Calculated properties

When tetragonal LaSc₂Ga₂ in I4/mmm is calculated with r2SCAN meta-GGA, the ΔE_f is -0.59 eV/atom. When tetragonal Na₂CdTiO₄ in I4̄ is calculated with SevenNet-l3i5+D3(BJ) (machine-learned potential), the ΔE_f is -2.10 eV/atom. We ran MACE-MPA-0 (machine-learned potential) on BeAg2GeO4 in I-4 and found that its ΔE_f is -1.45 eV/atom. We ran r2SCAN+rVV10 on hexagonal Ta₂N in P6₃/mmc and found that its ΔE_f is -0.84 eV/atom. Experiment gives Ta2N (phase not stated) a formation enthalpy of -65 kcal/mol (298 K). When rhombohedral Ga₄AlP₅ in R3m is calculated with rMS-RPBEl (remark: doubtful: it includes the strain energy of another functional's geometry), the ΔE_f is -0.45 eV/atom. We ran HSE06 hybrid DFT on tetragonal KSrZr₂O₆ in P4/mmm and found that its ΔE_f is -2.87 eV/atom. We ran PET-MAD-S 1.6 (machine-learned potential) on triclinic ZnCd₃As₄P₄ in P1 and found that its ΔE_f is -0.13 eV/atom. We ran r2SCAN+SOC on tetragonal RhPdAs in P4/nmm and found that its ΔE_f is -0.49 eV/atom. We ran PBEsol+D3(BJ) on stibnite (Sb₂S₃) (remark: doubtful: it includes the strain energy of another functional's geometry) and found that its ΔE_f is -0.36 eV/atom. Measurements on Sb2S3 (Pnma) find a formation enthalpy of -157.7 kJ/mol (298 K). We ran r2SCAN+rVV10 on SrAlGaPo4 in I222 and found that its ΔE_f is -0.67 eV/atom. When TiAs2O6Br2 in P-3 is calculated with SevenNet-0+D3(BJ) (machine-learned potential), the ΔE_f is -1.48 eV/atom. When tetragonal TiNb₂N in P4/nmm is calculated with r2SCAN meta-GGA, the ΔE_f is -0.86 eV/atom. We ran DFT-LDA on rhombohedral NaRhF₆ in R3̄ (remark: doubtful: it includes the strain energy of another functional's geometry) and found that its ΔE_f is -1.95 eV/atom. When cubic LiCaZrAu in F4̄3m is calculated with SCAN+rVV10, the ΔE_f is -0.31 eV/atom. We ran PET-MAD-S 1.6 (machine-learned potential) on tetragonal SnGeN₂ in I4̄2d and found that its ΔE_f is 0.31 eV/atom. We ran HSE06 hybrid DFT on Cd2HgZnSe2S2 in Pmm2 and found that its ΔE_f is -0.67 eV/atom. We ran DFT (PBEsol) on triclinic Ag₄Zn₂SnGeS₈ in P1 and found that its ΔE_f is -0.40 eV/atom. When tetragonal Nb₂IrPd in P4/mmm is calculated with N12, the ΔE_f is -0.43 eV/atom. When rhombohedral Ti₃C₂ in R3̄c is calculated with DFT (PBEsol), the ΔE_f is -0.75 eV/atom. When monoclinic Sn₇Ge₆Pb₃ in Pm is calculated with DFT-LDA, the ΔE_f is 0.10 eV/atom. When tetragonal Au₃Zn in P4/mmm is calculated with DFT-LDA, the ΔE_f is -0.14 eV/atom. We ran r2SCAN+D3(BJ) on monoclinic Ti₂MoS₅Se in Cm and found that its ΔE_f is -1.21 eV/atom. When monoclinic Ti₃TeS₅ in Cm is calculated with r2SCAN+D3(BJ), the ΔE_f is -1.31 eV/atom. We ran HSE06 hybrid DFT on hexagonal HfTi₂ in P6̄m2 and found that its ΔE_f is 0.11 eV/atom. When hexagonal MgPrZn in P6̄2m is calculated with DFT (PBEsol), the ΔE_f is -0.14 eV/atom. We ran PET-OMat-S (machine-learned potential) on orthorhombic LaAlS₂ in Pmn2₁ and found that its ΔE_f is -1.46 eV/atom. We ran SevenNet-0 (machine-learned potential) on Ba2La2O2SeS2 in C2/m and found that its ΔE_f is -2.53 eV/atom. We ran PET-MAD-S 1.6 (machine-learned potential) on tetragonal Ta₂AgCu in P4mm and found that its ΔE_f is 0.18 eV/atom. When orthorhombic HfZrN in Cmmm is calculated with r2SCAN+SOC, the ΔE_f is -1.37 eV/atom. When orthorhombic PtRh₂Al₄ in Cmmm is calculated with rev-vdW-DF2, the ΔE_f is -0.94 eV/atom. When trigonal YSc₂In₃N₆ in P3̄m1 is calculated with DFT (PBEsol), the ΔE_f is -0.89 eV/atom. We ran PET-OMat-S (machine-learned potential) on Ti5Ru in P4/mmm and found that its ΔE_f is -0.22 eV/atom.